Crystal, Space group, Case, Method, Remark, Ionization energy [eV]
RbO₄Br (100), Pnma, film thickness 4.7 Å, MGGAC, -, 8.2
strontium carbonate (010), P2₁/m, film thickness 10.1 Å, r2SCAN, -, 6.3
V₃PO₇ (112̄0), R3m, film thickness 8.0 Å, r2SCAN, -, 4.6
TiVO₄ (110), C222₁, film thickness 4.6 Å, HSEsol, -, 7.3
magnesium iodide, P3m1, "nanosheet, 4-layer-thick film", HSEsol, -, 7.1
La2Ti2O7, -, "(110) film, about 12 Å thick (on the ordered crystal's own axes), with Se for the outermost O", LDA+SOC, -, 6.3
InAl₂P₂Sb (010), Imm2, film thickness 12.4 Å, r²SCAN+D3(BJ)-ATM, -, 4.6
ordered In₀.₅Ga₀.₅P₀.₇₅As₀.₂₅, -, "thin (112̄0)-oriented layer, thickness ≈ 10 Å, indices referred to the ordered cell, N substituted for the outermost As", r2SCAN, -, 5.3
cesium selenide (010), Fdd2, film thickness 9.6 Å, HISS, -, 3.2
GaB₄As₅ (100), Imm2, film thickness 6.9 Å, HISS, -, 5.9
ordered W₀.₄Mo₀.₆S₂, Cm, "nanosheet, 1-layer slab", HSE06+D3(BJ), -, 6.3
ordered Hf₀.₅Zr₀.₅SSe, C2/m, "nanosheet, 5-layer-thick film", HSE03, -, 6.4
KCdBiCl₆ (112̄0), P312, film thickness 10.4 Å, r2SCAN, -, 7.5
BaY2NiO5, Immm, "(100) surface, 5.6 Å film", HISS, not the ground state, 5.2
CsCuSe (100), Cmcm, film thickness 10.9 Å, LDA, -, 2.5
InTiF5, Imm2, "(010) surface, 8.9 Å film", r2SCAN, -, 7.0
GaAl3As2Sb2, P3m1, "(11-20) surface, 10.4 Å film", r2SCAN, -, 5.2
CaOBr, -, "Cl_Br in a sheet, 1 of 8 replaced", PBEsol, -, 7.3
ordered Zr₀.₅Ti₀.₅O₂ (100), P4̄2₁m, film thickness 7.1 Å, PBEsol, -, 7.5
MgCd₂Te₃ (110), Cmc2₁, film thickness 9.0 Å, PBEsol, -, 5.6
K₂NaCrF₆ (110), Fm3̄m, film thickness 11.7 Å, r2SCAN, -, 5.3
Ba₃Al₂Ge₄ (010), C2/m, film thickness 8.7 Å, HSE06, doubtful, 3.1
VGeO₄ (110), I4₁md, film thickness 8.9 Å, mBEEF, -, 6.5
BaSiF6, R-3m, "(11-20) surface, 3.6 Å film", LDA, -, 8.4
Hf2S3Se, P21/m, "sheet, 1 layer", HISS, -, 7.0
Cu₂SiS₃, -, "thin (010)-oriented layer, thickness ≈ 11 Å, indices referred to the ordered cell, O substituted for the outermost S", TASK, -, 4.2
K₃Cl₂I (112̄0), P3̄m1, film thickness 4.6 Å, r2SCAN, -, 5.7
Sr₂SeBr₂, -, "Te_Br in a sheet, 1 of 14 replaced", LDA, doubtful, 6.2
CsSnS3, P-1, "(110) surface, 10.8 Å film", HISS, -, 6.3
Hf3ZrS8, -, sheet, PBEsol, -, 6.3
CuC₂NH₂Br, -, nanosheet, PBEsol, -, 4.4
BaCoF₆ (112̄0), R3̄m, film thickness 7.3 Å, HSE06, -, 10.4